First-principles data

DD-r2SCAN gives F on O's site next to a vacancy of O in monoclinic HfO2 in P21/c (on the O site with 4 Hf neighbours at a mean 2.20 Å and the O site with 3 Hf neighbours at a mean 2.08 Å, net spin 0 μB at charge -1 and 1 μB at charge -2) (remark: a lower electronic state was found; such values missed their lab check) an E<sub>opt</sub> (vertical), electron photoionization to the conduction band from charge -2 of 1.37 eV.
hybrid DFT (HSE06) predicts that an Al atom occupying a Ga lattice site next to an O-site vacancy in InGaZnO<sub>4</sub> in P2/m (with its cations ordered, on the O site with 1 Ga + 3 In neighbours at a mean 2.15 Å, net spin 1 μB at charge +1 and 0 μB at charge 0, in a metastable form at charge 0) (remark: one charge is never the lowest (negative U); the pair isn't bound at some charges; such energies were too low in their lab check) has an E<sub>opt</sub> (vertical), electron photoionization to the conduction band from charge 0 of 1.15 eV and an E<sub>em</sub>^vert (h⁺ capture, initial q = 0) of 1.87 eV.
HISS gives a Sn atom occupying a Si lattice site in β-Si<sub>3</sub>N<sub>4</sub> (net spin 0 μB at charge 0 and 1 μB at charge -1) (remark: one charge is never the lowest (negative U); such values missed their lab check) an E<sub>opt</sub> (vertical), electron photoionization to the conduction band from charge -1 of 2.48 eV and an E<sub>em</sub>^vert (h⁺ capture, initial q = -1) of 4.14 eV.
hybrid DFT (HSE06) predicts that Sb on Ga's site in wurtzite GaN in P63mc (net spin 1 μB at charge +1 and 0 μB at charge 0) (remark: such energies were too low in their lab check) has an E<sub>opt</sub> (vertical), electron photoionization to the conduction band from charge 0 of 1.87 eV and an E<sub>em</sub>^vert (h⁺ capture, initial q = 0) of 1.34 eV.